We ran r²SCAN+U on CoCO3 (Pnma) and found that its rms displacement of O along the a axis at 298 K is 0.097 Å, its rms displacement of O along the b axis at 298 K is 0.081 Å and its root mean square atomic displacement (O, ∥ c, 298 K) is 0.086 Å.
We ran r²SCAN+rVV10 on FeC6H2O4N2·2H2O (P-1) and found that its rms displacement of O along the a axis at 298 K is 0.143 Å, its rms displacement of O along the b axis at 298 K is 0.129 Å, its root mean square atomic displacement (O, ∥ c, 298 K) is 0.125 Å, its rms displacement of N along the a axis at 298 K is 0.125 Å, its rms displacement of N along the b axis at 298 K is 0.111 Å and its root mean square atomic displacement (N, ∥ c, 298 K) is 0.081 Å.